Task: estimate the r2SCAN+rVV10 result for the reaction CCTBA → Co2(CO)5(C6H10)* + CO* (CCTBA = dicobalt hexacarbonyl tert-butylacetylene) at a full inhibitor layer of butanethiol (bound by BuSH → C4H9S* + ½ H2; 5.6 per nm²) on bare TiN(100) slab (1.78 nm² cell) (remark: not checked against measurements; from a constrained structure, not a true saddle; the reference layer relaxed to a lower form).
Answer: ETS − E(separated reactants) 6.00 eV and ΔE‡ shift of the TS level by the inhibitor (inhibited − uninhibited, best site on each) 7.98 eV

Task: estimate the HSE06-D3(BJ)//r2SCAN+rVV10 result for the reaction Hf(NMe2)4 → Hf(NMe2)3* + NMe2* (Hf(NMe2)4 = tetrakis(dimethylamido)hafnium) at a full inhibitor layer of aniline (bound by aniline + OH* → C6H6N* + H2O; 4.6 per nm²) on m-HfO2(-111) with surface hydroxyls present as bridging OH (2.3 nm⁻²) and terminal OH (2.3 nm⁻²) (1.31 nm² cell) (remark: not checked against measurements; from a constrained structure, not a true saddle; the inhibitors move aside, over an unknown barrier).
Answer: ETS − E(separated reactants) 11.69 eV, energy barrier with respect to the adsorbed state 12.38 eV and ΔE‡ shift of the TS level by the inhibitor (inhibited − uninhibited, best site on each) 14.04 eV

Task: estimate the optB88-vdW//r2SCAN+rVV10 result for the reaction CoCp2 → Co(C5H5)* + C5H5* (CoCp2 = bis(cyclopentadienyl)cobalt) at a full inhibitor layer of butanethiol (bound by BuSH → C4H9S* + ½ H2; 5.7 per nm²) on bare Ru(0001) slab (1.57 nm² cell) (remark: not checked against measurements; from a constrained structure, not a true saddle; the inhibitors move aside, over an unknown barrier).
Answer: ETS − E(separated reactants) 4.27 eV, energy barrier with respect to the adsorbed state 5.03 eV and ΔE‡ shift of the TS level by the inhibitor (inhibited − uninhibited, best site on each) 5.26 eV

Task: estimate the optB88-vdW//r2SCAN+rVV10 result for the reaction Ru(tmm)(CO)3 → Ru(tmm)(CO)2* + CO (Ru(tmm)(CO)3 = tricarbonyl(trimethylenemethane)ruthenium) at a full inhibitor layer of bis(dimethylamino)dimethylsilane (bound by SiMe2(NMe2)2 + H* → SiC4H12N* + C2H7N; 0.7 per nm²) on methylated a-SiO2 representing SiOCH, with surface densities of 2.8 nm⁻² for Si-CH3 and 1.4 nm⁻² for OH (1.45 nm² cell) (remark: not checked against measurements; a spectator ligand has slipped on or left its metal; from a constrained structure, not a true saddle; one patch of a glass that a learned potential made; the constraint may raise the top; the slab may have a lower form; the true top may be higher).
Answer: ETS − E(separated reactants) 1.55 eV, energy barrier with respect to the adsorbed state 2.36 eV and ΔE‡ shift of the TS level by the inhibitor (inhibited − uninhibited, best site on each) 0.61 eV

Task: estimate the r2SCAN+rVV10 result for the reaction [C3H4F3S]* + HfCl4 → Cl* + [C3H4F3S]HfCl3 at a full inhibitor layer of CF3C2H4SH (bound by CF3C2H4SH → C3H4SF3* + ½ H2; 6.1 per nm²), less one molecule per cell, on bare W(110) (1.48 nm² cell) (remark: not checked against measurements; from a constrained structure, not a true saddle; the reference layer relaxed to a lower form; the top may be a constrained point on the way into the layer).
Answer: ETS − E(separated reactants) 1.29 eV

Q: What does rev-vdW-DF2//r2SCAN+rVV10 give for the reaction Ru(tmm)(CO)3 → Ru(tmm)(CO)2* + CO* (Ru(tmm)(CO)3 = tricarbonyl(trimethylenemethane)ruthenium) at a full inhibitor layer of octylphosphonic acid (bound by OctPO3H2 → PC8H18O3* + ½ H2; 5.4 per nm²) on bare Cu(111) slab (1.48 nm² cell) (remark: not checked against measurements; a surface atom is drawn up, over an unknown barrier; from a constrained structure, not a true saddle; the inhibitors move aside, over an unknown barrier)?
A: The ETS − E(separated reactants) is 6.50 eV, the energy barrier with respect to the adsorbed state is 6.78 eV and the ΔE‡ shift of the TS level by the inhibitor (inhibited − uninhibited, best site on each) is 6.55 eV.